Relaxed structures from a DFT study of randomly placed S atoms on Al sites in NiAl (Pm-3m); 2.8 per 100 lattice sites, or 6% of the Al sites

They can include metastable forms, forms that only their symmetry keeps from distorting, and reference structures, such as a clean host or a free molecule. Many lattices were held, and may come from another functional. Learned potentials proposed many of the starting structures, and made any amorphous part.

A periodic cell (100 Al, 106 Ni and 6 S atoms), relaxed in PBEsol with the lattice free:
212
Lattice="-0.0029 -11.4776 5.7159 2.8531 -5.7355 -11.4266 14.3399 2.8789 2.8697" pbc="T T T"
Al 4.275 -7.179 -10.001
Ni 2.822 -8.628 -8.596
Ni 5.717 -8.615 -8.572
Ni 5.698 -5.756 -8.562
Ni 2.84 -5.713 -8.599
Ni 8.624 -5.708 -8.526
Ni 11.442 -5.722 -8.536
Al 4.257 -10.097 -7.183
Al 7.162 -10.037 -7.185
Al 7.185 -7.18 -7.183
Al 4.276 -4.256 -7.157
Al 7.093 -4.289 -7.152
Al 12.917 -4.275 -7.151
Al 4.287 -12.913 -7.136
Al 10.005 -10.034 -7.117
Al 10.039 -7.234 -7.134
Al 12.885 -7.167 -7.142
Al 15.762 -4.29 -7.135
S 9.917 -4.371 -7.046
S 4.383 -7.146 -6.887
Ni 2.872 -8.582 -5.752
Ni 5.629 -8.65 -5.779
Ni 2.849 -14.344 -5.712
Ni 5.714 -14.331 -5.69
Ni 2.828 -11.484 -5.728
Ni 5.739 -11.467 -5.688
Ni 11.469 -11.457 -5.699
Ni 8.547 -11.439 -5.674
Ni 8.588 -8.581 -5.683
Ni 11.473 -8.622 -5.7
Ni 14.318 -8.593 -5.711
Ni 2.861 -5.749 -5.705
Ni 5.711 -5.722 -5.721
Ni 8.607 -5.718 -5.723
Ni 11.45 -5.694 -5.736
Ni 14.306 -5.723 -5.719
Ni 2.845 -2.89 -5.676
Ni 8.636 -2.889 -5.738
Ni 11.455 -2.862 -5.711
Ni 5.718 -2.85 -5.721
Ni 14.325 -2.85 -5.717
S 6.834 -9.985 -4.381
S 1.501 -4.42 -4.419
Al 4.288 -15.779 -4.284
Al 7.147 -15.796 -4.269
Al 10.034 -15.763 -4.262
Al 7.202 -12.972 -4.275
Al 4.274 -12.902 -4.285
Al 10.016 -12.902 -4.285
Al 12.883 -12.908 -4.288
Al 4.186 -10.055 -4.278
Al 10.024 -10.036 -4.262
Al 12.904 -10.035 -4.276
Al 15.746 -10.039 -4.277
Al 10.121 -7.158 -4.276
Al 12.9 -7.152 -4.288
Al 15.751 -7.158 -4.285
S 7.449 -7.007 -4.254
Al 4.354 -4.294 -4.262
Al 12.897 -4.275 -4.268
Al 15.731 -4.293 -4.301
Al 7.166 -4.237 -4.29
Al 10.023 -1.422 -4.265
Al 12.889 -1.429 -4.28
Al 15.768 -1.422 -4.333
Al 4.279 -7.179 -4.198
Al 10.062 -4.276 -4.214
Ni 2.852 -14.322 -2.87
Ni 5.714 -14.317 -2.866
Ni 11.471 -14.302 -2.862
Ni 14.33 -14.327 -2.855
Ni 11.471 -11.457 -2.86
Ni 5.78 -11.441 -2.913
Ni 8.594 -8.528 -2.864
Ni 5.788 -5.76 -2.88
Ni 2.812 -5.701 -2.88
Ni 14.314 -5.728 -2.854
Ni 2.879 -2.873 -2.859
Ni 8.617 -14.375 -2.804
Ni 2.827 -11.489 -2.843
Ni 8.607 -11.503 -2.84
Ni 14.316 -11.474 -2.843
Ni 5.708 -8.661 -2.829
Ni 2.844 -8.623 -2.828
Ni 11.485 -8.599 -2.849
Ni 14.329 -8.592 -2.849
Ni 8.597 -5.723 -2.842
Ni 11.483 -5.725 -2.829
Ni 5.746 -2.861 -2.842
Ni 8.596 -2.88 -2.837
Ni 11.468 -2.837 -2.823
Ni 14.352 -2.829 -2.821
Al 4.291 -12.891 -1.43
Al 7.161 -12.903 -1.424
Al 10.043 -12.861 -1.426
Al 12.884 -12.9 -1.418
Al 15.762 -12.899 -1.431
Al 4.29 -10.062 -1.421
Al 1.423 -10.048 -1.413
Al 7.194 -10.043 -1.414
Al 10.016 -10.015 -1.441
Al 12.894 -10.031 -1.414
Al 15.748 -10.035 -1.42
Al 1.426 -7.167 -1.423
Al 4.297 -7.162 -1.432
Al 7.149 -7.178 -1.377
Al 10.047 -7.165 -1.41
Al 12.9 -7.168 -1.406
Al 15.747 -7.167 -1.422
Al 15.756 -4.36 -1.411
Al 1.427 -4.286 -1.397
Al 4.309 -4.318 -1.439
Al 7.165 -4.309 -1.402
Al 10.039 -4.3 -1.397
Al 12.903 -4.287 -1.406
Al 7.169 -1.485 -1.409
Al 1.433 -1.441 -1.434
Al 4.295 -1.437 -1.427
Al 10.019 -1.424 -1.41
Al 12.869 -1.412 -1.395
Ni 2.863 -11.484 0.016
Ni 5.732 -11.479 0.007
Ni 8.609 -11.47 0.008
Ni 11.456 -11.45 0.022
Ni 14.319 -11.473 0.004
Ni 2.873 -8.601 -0.004
Ni 5.723 -8.623 -0.003
Ni 8.607 -8.586 0.007
Ni 11.459 -8.613 0.019
Ni 14.33 -8.609 0.026
Ni 2.868 -5.733 0
Ni 5.723 -5.743 0.014
Ni 8.602 -5.749 0.019
Ni 11.479 -5.732 0.023
Ni 14.332 -5.739 0.027
Ni 2.875 -2.864 0.011
Ni 5.72 -2.876 0.009
Ni 8.603 -2.875 0.028
Ni 11.456 -2.851 0.019
Ni 14.359 -2.841 -0.003
Ni 2.856 -0.015 -0.001
Ni 5.751 0.03 -0.025
Ni 8.58 0.034 -0.025
Ni 11.457 0.014 0.028
Ni 14.323 0.018 0.031
Al 1.42 -12.889 1.448
Al 4.308 -12.901 1.445
Al 7.175 -12.905 1.428
Al 1.429 -10.033 1.428
Al 4.299 -10.043 1.438
Al 7.167 -10.035 1.392
Al 10.024 -10.032 1.447
Al 1.433 -7.175 1.424
Al 4.308 -7.19 1.437
Al 7.161 -7.178 1.45
Al 12.897 -7.171 1.443
Al 1.428 -4.306 1.432
Al 4.289 -4.299 1.425
Al 7.166 -4.307 1.433
Al 10.038 -4.305 1.44
Al 12.909 -4.283 1.433
Al 4.315 -1.414 1.429
Al 7.165 -1.423 1.431
Al 10.011 -1.408 1.441
Al 12.905 -1.429 1.44
Al 10.024 1.448 1.439
Al 12.906 1.443 1.437
Al 12.912 -10.052 1.456
Al 15.761 -10.045 1.458
Al 10.027 -7.178 1.455
Ni 5.726 -5.727 2.85
Ni 5.741 -2.871 2.841
Ni 2.855 -11.473 2.858
Ni 5.758 -11.451 2.898
Ni 8.569 -11.452 2.887
Ni 11.462 -11.477 2.868
Ni 14.362 -11.507 2.895
Ni 2.854 -8.601 2.858
Ni 5.753 -8.629 2.89
Ni 8.572 -8.616 2.904
Ni 11.484 -8.614 2.866
Ni 14.334 -8.593 2.875
Ni 2.877 -5.754 2.85
Ni 8.593 -5.725 2.871
Ni 11.466 -5.737 2.862
Ni 14.331 -5.725 2.865
Ni 8.6 -2.88 2.855
Ni 11.463 -2.856 2.853
Ni 14.337 -2.86 2.882
Ni 11.472 0.009 2.858
Ni 14.329 0.013 2.87
S 7.159 -10.081 4.277
Al 1.423 -10.037 4.29
Al 4.238 -10.039 4.294
Al 10.079 -10.032 4.296
Al 12.915 -10.044 4.3
Al 4.303 -7.176 4.292
Al 10.036 -7.168 4.291
Al 12.9 -7.166 4.294
Al 7.146 -7.105 4.31
Al 10.04 -4.3 4.286
Al 12.891 -4.299 4.285
Al 12.897 -1.426 4.292
Ni 5.753 -8.643 5.685
Ni 8.583 -8.599 5.691
Ni 11.479 -8.602 5.73
Ni 14.328 -8.583 5.734
Ni 11.468 -5.735 5.716
Ni 14.331 -5.726 5.722
Ni 14.318 -2.886 5.711
Al 12.9 -7.157 7.151
Ni 14.338 -8.601 8.573

A periodic cell (100 Al, 106 Ni and 6 S atoms), relaxed in PBEsol with the lattice free:
212
Lattice="-2.8685 5.7261 -11.4395 2.8576 -11.4485 -5.7152 -14.3418 -2.8731 -0.0052" pbc="T T T"
Ni -0.038 -5.697 -17.13
Al -7.177 -7.159 -15.791
Al -12.864 -7.162 -15.733
Al -10.045 -7.161 -15.734
Al -4.317 -7.152 -15.737
Al -7.193 -4.291 -15.731
Al -4.364 -4.308 -15.715
S -1.405 -4.288 -15.738
Ni -11.49 -8.589 -14.297
Ni -8.583 -8.571 -14.278
Ni -14.373 -5.761 -14.319
Ni -11.48 -5.728 -14.302
Ni -8.591 -5.741 -14.276
Ni -5.783 -5.744 -14.28
Ni -2.834 -5.702 -14.332
Ni -0.029 -5.706 -14.326
Ni -14.341 -2.859 -14.302
Ni -11.483 -2.87 -14.306
Ni -8.619 -2.856 -14.296
Ni -2.847 -2.889 -14.319
Ni -5.746 -2.849 -14.311
S -7.346 -7.153 -13.001
Al -12.935 -10.027 -12.876
Al -10.049 -9.984 -12.873
Al -12.943 -7.17 -12.864
Al -10.112 -7.151 -12.865
Al -1.441 -7.152 -12.866
Al -4.285 -7.131 -12.926
Al -12.923 -4.307 -12.886
Al -10.053 -4.296 -12.872
Al -4.289 -4.287 -12.882
Al -7.169 -4.24 -12.864
Al -15.774 -1.436 -12.875
Al -12.908 -1.433 -12.881
Al -10.051 -1.428 -12.878
Al -7.175 -1.42 -12.881
Al -4.293 -1.433 -12.881
Al -1.437 -1.432 -12.871
Al -7.168 1.424 -12.871
Al -4.303 1.433 -12.867
Al -1.448 -4.309 -12.797
Ni -8.581 -8.568 -11.466
Ni -8.59 -5.741 -11.462
Ni -14.342 -2.872 -11.458
Ni -11.476 -2.875 -11.451
Ni -8.63 -2.856 -11.454
Ni -5.719 -2.856 -11.451
Ni -14.349 0 -11.45
Ni -5.734 -0.007 -11.451
Ni -5.729 -8.703 -11.396
Ni -11.493 -8.591 -11.446
Ni -2.907 -8.577 -11.427
Ni -0.013 -8.588 -11.43
Ni -14.344 -5.717 -11.433
Ni -11.5 -5.726 -11.44
Ni -2.898 -5.73 -11.406
Ni 0.009 -5.738 -11.412
Ni -5.698 -5.607 -11.396
Ni -2.876 -2.841 -11.427
Ni -11.472 0.002 -11.446
Ni -8.619 0.001 -11.448
Ni -2.865 -0.001 -11.44
Ni -14.334 2.841 -11.439
Ni -11.475 2.846 -11.438
Ni -5.743 2.846 -11.435
Ni -8.6 2.851 -11.447
Ni -2.863 2.852 -11.44
S -4.615 -7.17 -10.275
Al -12.912 -1.434 -10.067
Al -7.17 -1.436 -10.069
Al -7.198 -10.062 -10.018
Al -4.287 -10.08 -9.98
Al -12.865 -10.045 -10.036
Al -10.031 -10.021 -10.022
Al -12.917 -7.168 -10.004
Al -10.056 -7.165 -10.021
Al -7.234 -7.159 -9.996
Al -12.911 -4.296 -10.011
Al -10.04 -4.294 -10.013
Al -7.187 -4.278 -10.008
Al -4.295 -4.222 -9.969
Al -1.432 -4.248 -10.009
Al -15.775 -1.444 -10.014
Al -10.048 -1.441 -10.012
Al -4.304 -1.418 -10.002
Al -1.424 -1.404 -9.998
Al -15.774 1.413 -10.005
Al -12.903 1.427 -10.001
Al -10.039 1.409 -9.998
Al -7.182 1.43 -10.006
Al -4.312 1.407 -10.005
Al -4.299 4.239 -10.015
S -1.541 -7.127 -9.722
Ni -8.609 -11.452 -8.565
Ni -5.756 -11.464 -8.569
Ni -11.484 -11.45 -8.577
Ni -11.476 -8.611 -8.586
Ni -8.611 -8.6 -8.578
Ni -5.717 -8.562 -8.624
Ni -0.035 -8.546 -8.628
Ni -5.704 -5.775 -8.625
Ni -0.03 -5.763 -8.601
Ni -14.343 -5.732 -8.581
Ni -11.469 -5.74 -8.594
Ni -8.622 -5.732 -8.58
Ni -11.501 -2.861 -8.577
Ni -8.583 -2.865 -8.574
Ni -14.313 -2.838 -8.557
Ni -5.767 -2.828 -8.553
Ni -2.84 -2.842 -8.561
Ni -14.335 -0.023 -8.563
Ni -11.499 -0.028 -8.577
Ni -8.576 -0.041 -8.582
Ni -5.761 -0.015 -8.563
Ni -2.868 0.003 -8.569
Ni -2.881 2.846 -8.585
Ni -8.628 2.886 -8.57
Ni -5.733 2.86 -8.591
Ni -2.813 -8.633 -8.547
Ni -2.826 -5.67 -8.539
Al -7.164 -10.007 -7.161
Al -4.314 -10.01 -7.156
Al 1.408 -10.007 -7.206
Al -12.913 -7.182 -7.164
Al -10.043 -7.168 -7.156
Al -7.168 -7.17 -7.153
Al -12.9 -4.355 -7.151
Al -7.155 -4.363 -7.166
Al -10.043 -4.298 -7.154
S -12.944 -1.465 -7.163
Al -10.05 -1.452 -7.155
Al -10.032 1.36 -7.151
Al -7.167 1.469 -7.164
Al -10.05 -12.889 -7.134
Al -10.053 -10.036 -7.14
Al -1.423 -10.026 -7.133
Al -4.289 -7.16 -7.134
Al -1.426 -7.168 -7.057
Al 1.428 -7.156 -7.137
Al -4.308 -4.296 -7.149
Al -1.423 -4.283 -7.131
S -7.215 -1.438 -7.145
Al -4.263 -1.435 -7.146
Al -1.415 -1.421 -7.14
Al -4.326 1.44 -7.135
Al -1.491 1.442 -7.14
Ni -14.302 -0.039 -5.752
Ni -11.509 -11.483 -5.697
Ni -8.599 -11.449 -5.723
Ni -5.753 -11.447 -5.732
Ni -2.887 -11.449 -5.73
Ni 0.016 -11.43 -5.69
Ni -11.472 -8.584 -5.725
Ni -8.611 -8.599 -5.724
Ni -5.744 -8.585 -5.711
Ni -2.882 -8.595 -5.703
Ni 0.021 -8.614 -5.673
Ni -11.466 -5.738 -5.721
Ni -8.61 -5.735 -5.725
Ni -5.738 -5.74 -5.711
Ni -2.867 -5.714 -5.705
Ni 0.001 -5.71 -5.708
Ni -11.501 -2.862 -5.73
Ni -8.575 -2.855 -5.743
Ni -5.758 -2.862 -5.744
Ni -2.855 -2.857 -5.713
Ni 0.009 -2.867 -5.712
Ni -14.315 -2.846 -5.743
Ni -11.51 -0.044 -5.737
Ni -8.565 -0.034 -5.726
Ni -5.762 -0.042 -5.748
Ni -2.869 -0.01 -5.716
Al -10.048 -10.029 -4.293
Al -7.172 -10.027 -4.285
Al -12.903 -7.151 -4.29
Al -10.04 -7.16 -4.293
Al -7.179 -7.161 -4.292
Al -4.31 -7.152 -4.287
Al -1.43 -7.155 -4.273
Al 1.435 -7.103 -4.284
Al -12.907 -4.3 -4.289
Al -10.041 -4.285 -4.31
Al -7.173 -4.298 -4.293
Al -4.312 -4.286 -4.298
Al -1.432 -4.284 -4.28
Al -10.042 -1.446 -4.294
Al -4.309 -1.447 -4.29
Al -1.42 -1.424 -4.293
Al -4.313 1.38 -4.314
Al -1.434 1.432 -4.297
Al -7.165 -1.453 -4.234
Al -12.905 -1.443 -4.234
Ni -11.473 -5.723 -2.864
Ni -8.609 -5.724 -2.871
Ni -5.744 -5.721 -2.86
Ni -2.865 -5.72 -2.866
Ni 0.003 -5.71 -2.855
Ni -14.347 -2.874 -2.856
Ni -8.619 -2.88 -2.854
Ni -2.871 -2.863 -2.858
Ni 0.001 -2.852 -2.851
Ni -2.871 -0.017 -2.875
Ni -11.471 -2.878 -2.848
Ni -5.73 -2.873 -2.846
Ni -5.715 -0.016 -2.828
Al -12.92 -4.293 -1.422
Al -10.041 -4.307 -1.43
Al -7.175 -4.297 -1.433
Al -10.04 -1.443 -1.429
Al -7.174 -1.443 -1.433
Al -4.285 -1.433 -1.415
Al -1.438 -1.433 -1.424

A periodic cell (100 Al, 106 Ni and 6 S atoms), relaxed in PBEsol with the lattice free:
212
Lattice="-0.001 -5.7127 11.4777 -8.5969 8.5766 5.7434 -11.4626 -8.5764 -2.8721" pbc="T T T"
Al -12.9 -7.152 -1.433
Al -10.029 -7.148 -1.423
Ni -11.454 -8.584 -0.013
Ni -14.332 -5.72 0.003
Ni -11.479 -5.722 0.018
Ni -8.631 -5.727 0.035
Ni -8.58 -2.893 -0.029
Ni -5.754 -2.892 -0.02
Al -12.899 -7.157 1.428
Al -10.046 -7.156 1.447
Al -15.764 -4.291 1.433
Al -12.901 -4.283 1.439
Al -10.034 -4.279 1.437
Al -4.299 -4.282 1.439
Al -12.903 -1.421 1.443
Al -10.017 -1.44 1.421
Al -7.162 -1.43 1.439
Al -4.313 -1.44 1.425
Al -1.432 -1.429 1.42
Al -4.304 1.429 1.438
Al -7.166 -4.308 1.47
Ni -17.167 0.035 2.844
Ni -11.482 -11.411 2.902
Ni -11.488 -8.612 2.888
Ni -8.602 -8.583 2.86
Ni -14.333 -5.71 2.857
Ni -11.465 -5.7 2.861
Ni -8.614 -5.712 2.885
Ni -5.721 -5.718 2.878
Ni -17.185 -2.867 2.869
Ni -14.335 -2.863 2.879
Ni -8.595 -2.86 2.865
Ni -5.735 -2.864 2.88
Ni -2.869 -2.857 2.861
Ni -11.468 -2.848 2.864
Ni -14.358 0.03 2.854
Ni -11.455 0.004 2.862
Ni -8.593 0.001 2.862
Ni -5.73 -0.001 2.881
Ni -2.874 -0.004 2.857
Ni -8.593 2.854 2.877
Ni -5.726 2.858 2.871
S -12.899 -10.126 4.156
Al -7.161 -7.151 4.24
Al -12.9 -7.11 4.246
Al -1.431 -1.429 4.234
Al -9.971 -9.997 4.332
Al -10.044 -7.152 4.297
Al -15.753 -4.3 4.314
Al -12.888 -4.272 4.319
Al -10.04 -4.295 4.325
Al -7.175 -4.273 4.313
Al -4.296 -4.287 4.323
Al -18.609 -1.42 4.29
Al -15.768 -1.418 4.301
Al -12.906 -1.413 4.297
Al -10.028 -1.425 4.256
Al -7.17 -1.427 4.31
Al -4.296 -1.431 4.302
Al -12.882 1.419 4.326
Al -10.023 1.428 4.312
Al -7.168 1.422 4.315
Al -4.289 1.419 4.312
Al -12.851 4.263 4.312
Al -10.016 4.289 4.311
Al -7.156 4.286 4.306
Al -15.77 1.444 4.385
Ni -11.494 -11.414 5.706
Ni -8.576 -8.545 5.738
Ni -8.583 -5.748 5.75
Ni -17.195 -2.862 5.732
Ni -5.725 -2.851 5.738
Ni -14.337 -2.848 5.731
Ni -5.724 0.001 5.736
Ni -5.726 2.848 5.746
Ni -8.59 2.864 5.742
Ni -11.463 5.719 5.741
Ni -8.583 5.724 5.743
Ni -11.47 -8.553 5.759
Ni -14.338 -8.53 5.781
Ni -14.305 -5.728 5.759
Ni -11.492 -5.743 5.756
Ni -5.748 -5.733 5.756
Ni -11.44 -2.822 5.756
Ni -8.625 -2.841 5.753
Ni -2.842 -2.836 5.76
Ni -17.205 -0.006 5.761
Ni -14.336 0.003 5.751
Ni -11.445 -0.015 5.759
Ni -8.616 -0.012 5.754
Ni -2.84 -0.024 5.754
Ni -14.299 2.847 5.768
Ni -11.447 2.862 5.755
S -12.902 -7.293 7.049
S -7.15 -6.978 7.038
Al -12.905 -10.06 7.206
Al -10.042 -10.003 7.159
Al -10.028 -7.167 7.195
Al -4.262 -7.161 7.186
Al -15.806 -7.136 7.18
Al -1.433 -4.354 7.173
Al -15.761 -4.289 7.168
Al -12.893 -4.251 7.181
Al -10.04 -4.335 7.17
Al -4.293 -4.288 7.166
Al -7.17 -4.214 7.172
Al -18.631 -1.439 7.178
Al -15.772 -1.432 7.174
Al -12.946 -1.428 7.175
S -10.071 -1.417 7.19
Al -7.128 -1.417 7.172
Al -4.322 -1.41 7.191
Al -15.767 1.441 7.181
Al -12.89 1.432 7.182
Al -7.169 1.428 7.176
Al -4.294 1.43 7.174
Al -10.025 1.477 7.184
Al -10.024 4.3 7.176
Al -7.159 4.29 7.173
Ni -11.462 -14.283 8.606
Ni -8.653 -11.465 8.564
Ni -11.469 -11.45 8.614
Ni -11.493 -8.564 8.611
Ni -14.31 -8.543 8.595
Ni -17.212 -5.71 8.598
Ni -14.329 -5.709 8.597
Ni -11.464 -5.711 8.618
Ni -8.568 -5.721 8.592
Ni -5.75 -5.717 8.585
Ni -2.866 -5.725 8.604
Ni -17.186 -2.862 8.61
Ni -5.721 -2.852 8.605
Ni -2.848 -2.852 8.587
Ni -14.34 -2.849 8.611
Ni -11.441 -2.825 8.599
Ni -8.627 -2.833 8.587
Ni -14.332 -0.001 8.602
Ni -11.443 -0.026 8.596
Ni -8.618 -0.023 8.592
Ni -5.731 0.007 8.617
Ni -11.465 2.873 8.616
Ni -8.593 2.873 8.615
Ni -5.742 2.858 8.611
Ni -8.591 5.719 8.6
Ni -8.638 -8.636 8.663
Ni -5.691 -8.618 8.654
Al -12.909 -10.004 10.047
Al -10.087 -10.023 10.045
S -7.156 -9.703 10.005
Al -15.759 -7.136 10.042
Al -10.035 -7.137 10.04
Al -4.297 -7.131 10.046
Al -18.625 -4.286 10.044
Al -15.756 -4.311 10.02
Al -12.89 -4.28 10.033
Al -10.026 -4.291 10.027
Al -7.17 -4.261 10.033
Al -4.298 -4.287 10.025
Al -1.444 -4.298 10.038
Al -7.168 -1.427 10.042
Al -4.292 -1.432 10.046
Al -12.88 1.422 10.035
Al -10.027 1.427 10.04
Al -7.182 1.421 10.034
Al -10.027 4.289 10.043
Al -12.907 -7.123 10.08
Al -7.163 -7.073 10.066
Al -15.756 -1.431 10.052
Al -12.91 -1.427 10.06
Al -10.024 -1.426 10.1
Al -7.173 4.303 10.052
Ni -14.328 -8.578 11.485
Ni -11.478 -8.564 11.483
Ni -17.216 -5.729 11.462
Ni -14.319 -5.719 11.481
Ni -11.444 -5.712 11.479
Ni -8.598 -5.703 11.48
Ni -5.734 -5.705 11.487
Ni -2.876 -5.713 11.48
Ni -17.169 -2.889 11.498
Ni -14.339 -2.892 11.486
Ni -11.458 -2.856 11.479
Ni -8.592 -2.862 11.486
Ni -5.728 -2.86 11.468
Ni -2.871 -2.869 11.491
Ni -14.329 0.028 11.481
Ni -11.458 0.001 11.482
Ni -8.591 0 11.487
Ni -5.738 0 11.477
Ni -11.457 2.847 11.473
Ni -8.59 2.853 11.476
Al -15.764 -7.162 12.9
Al -18.684 -4.288 12.886
Al -12.851 -4.292 12.905
Al -10.019 -4.281 12.915
Al -7.158 -4.281 12.919
Al -15.757 -1.392 12.884
Al -12.889 -1.423 12.909
Al -10.022 -1.429 12.926
Al -7.16 -1.432 12.916
Al -4.291 -1.419 12.904
Al -10.024 1.416 12.915
Al -7.158 1.43 12.917
S -15.755 -4.124 13.139
Ni -14.284 -2.887 14.324
Ni -5.725 -0.003 14.341
Ni -8.601 2.843 14.344
Ni -11.456 -2.864 14.352
Ni -11.456 -0.002 14.364
Ni -8.589 0.003 14.355
Al -10.026 1.431 15.79
Al -7.155 1.434 15.789
